Simulation summary

We ran r²SCAN on HSE06 geometries on a Ta-on-Al substitution (TaAl) in wurtzite AlN (charge 0, spin 1, about C3v symmetry, nucleus: N with 3 Al at 1.87 to 1.88 Å and 1 Ta at 2.21 Å, 2.21 Å from the atom with the most spin) (remark: in a test radical the isotropic part was over 25% off the all-electron value) and found that its isotropic part of the nitrogen-14 hyperfine tensor is -0.64 MHz and its axial part b of the ¹⁴N hyperfine interaction (A∥ = a_iso + 2b) is -0.74 MHz.

We ran PBEsol on HSE06 geometries on a Cr-on-B substitution (CrB) in BN [F4̄3m] (charge -1, spin 2, about Cs symmetry, nucleus: N with 3 B at 1.49 to 1.51 Å and 1 Cr at 1.86 Å, 1.86 Å from the atom with the most spin, mean of 2 alike) and found that its isotropic part of the nitrogen-14 hyperfine tensor is -1.85 MHz, its axial part b of the ¹⁴N hyperfine interaction (A∥ = a_iso + 2b) is 0.61 MHz, its ¹⁴N nuclear quadrupole coupling constant is -2.28 MHz and its spin density integrated over the atom's Voronoi cell is 0.076 electrons.

We ran PBEsol on HSE06 geometries on a Mn-on-Ga substitution next to a Sn-on-Ga substitution (MnGa–SnGa) in wurtzite GaN (charge 0, spin 5/2, about C1 symmetry, nucleus: N with 2 Ga at 1.92 to 1.93 Å, 1 Sn at 2.00 Å and 1 Mn at 2.09 Å, 2.09 Å from the atom with the most spin) and found that its isotropic part of the nitrogen-14 hyperfine tensor is 2.08 MHz, its axial part b of the ¹⁴N hyperfine interaction (A∥ = a_iso + 2b) is 0.41 MHz, its ¹⁴N nuclear quadrupole coupling constant is -1.61 MHz and its spin density integrated over the atom's Voronoi cell is 0.090 electrons.

When Al on Si's site next to Si on N's site in beta-Si3N4 [P63/m] (charge +1, spin 1/2, on the N site with 3 Si at a mean 1.73 Å, about C1 symmetry, nucleus: N with 2 Si at 1.70 to 1.71 Å and 1 Al at 1.78 Å, 2.94 Å from the atom with the most spin) is calculated with DD-PBE0 on HSE06 geometries (remark: this charge is never the stable one), the isotropic part of the nitrogen-14 hyperfine tensor is 23.4 MHz, the axial part b of the ¹⁴N hyperfine interaction (A∥ = a_iso + 2b) is 4.12 MHz and the spin density integrated over the atom's Voronoi cell is 0.082 electrons.